DFT results

Task: estimate the r2SCAN+rVV10//rev-vdW-DF2 result for CH3O on Ir(111) + 2.5 Me-amd/nm² precoverage (1.61 nm² cell, Me-amd: N,N'-dimethylacetamidinate) (remark: the same calculation in rev-vdW-DF2 missed its lab check on clean surfaces).
Answer: E_f [CH4(g)/H2O(g)/H2(g) reference] 1.10 eV

Q: What does DFT-HSE06 give for missing oxygen atom in amorphous In-Ga-Zn oxide with In, Ga and Zn in the atomic ratio 2:1:1 (average over 3 sites with 2 In + 1 Ga around the O site, EF at the CBM, relative to ½O2) (remark: a learned potential made the glass; not checked against measurements)?
A: The formation energy in charge state +2 is 3.41 eV.

Task: estimate the rev-vdW-DF2 result for CH2CHCH adsorbed on Ni-terminated δ-Ni2Si(100) (axes b < a < c) precovered with 8.6 SiCl per nm² (simulation cell of 1.05 nm² in the surface plane) (remark: this method missed its lab check on clean surfaces; the surface itself rearranges; the layer rearranges into a higher form than its reference, and a lower one may exist; the layer has a lower arrangement that the search missed).
Answer: formation energy referenced to gas-phase CH4 and H2 6.13 eV and change in E_ads with respect to the pristine surface (positive = less strongly bound) 3.28 eV

Task: estimate the DFT-HSE06 result for interstitial chlorine in amorphous indium gallium oxide (In:Ga = 1:5) (where the charge -1 state is a chloride ion with Cl bound to one In at 2.57 Å and another at 2.94 Å, Fermi energy at the conduction band edge, relative to half a Cl2 molecule) (remark: a learned potential made the glass; not checked against measurements; one site in one model; includes a lasting rearrangement of the glass).
Answer: formation energy in charge state -1 -1.09 eV

Q: What does DFT-r2SCAN give for O interstitial near the SiO2–Si(111) interface (0.9 Å into the Si from interface 1, bonded to 2 Si at charge 0, Fermi level at the VBM of Si, against O2 molecules) (remark: one site in one model; the defect moves or rebonds away from this site; not checked against measurements)?
A: The defect formation energy in charge state 0 is -3.38 eV.

Q: What does RPBE//rev-vdW-DF2 give for Ni(CH2CHCH) adsorbed on the Al-terminated NiAl(100) surface (remark: the same calculation in rev-vdW-DF2 missed its lab check)?
A: The reaction energy of formation from solid nickel, gaseous CH4 and gaseous H2 is 2.43 eV.

Q: What does r2SCAN+rVV10//rev-vdW-DF2 give for Ni(dmap) adsorbed on Ni/Si-terminated NiSi(111) precovered with 10.4 O per nm² (1.54 nm² cell, dmap: 1-dimethylamino-2-propoxide) (remark: the same calculation in rev-vdW-DF2 missed its lab check on clean surfaces; the surface itself rearranges; the layer rearranges into a lower form than its reference; the layer has a lower arrangement that the search missed; may include a further rebuilding of the surface)?
A: The formation energy relative to Ni(s), CH4(g), H2O(g), NH3(g) and H2(g) is 2.07 eV.

Task: estimate the DFT-r2SCAN result for interstitial O near the interface of SiO2 on Si0.5Ge0.5(001) strained to Si (0.8 Å into the Si0.5Ge0.5 from interface 2, bonded to 2 Si at charge 0, bonded to 2 Si at charge -2, Fermi level at the VBM of Si0.5Ge0.5, against O2 molecules) (remark: one site in one model; its rebonding leaves an atom further out short of a bond; its depth differs with its charge; not checked against measurements).
Answer: defect formation energy in charge state -1 -2.11 eV and defect formation energy in charge state -2 -1.49 eV